Simulation summary

Q: What does DFT (r2SCAN) give for an O atom (bonded to 2 In and 1 Ga; 2.80 Å from the defect) at an O vacancy (charge 0; the missing O was bonded to 2 In and 1 Ga; nearest metals In at 1.9 Å, In at 1.9 Å, Ga at 3.0 Å, In at 3.1 Å and Ga at 3.5 Å) in InGaZnO$_4$ (amorphous) (remark: such values missed their lab check; a learned potential made the glass)?
A: The ¹⁷O quadrupolar coupling constant C_Q is 4.77 MHz and the asymmetry η$_Q$ of the quadrupole coupling tensor is 0.45.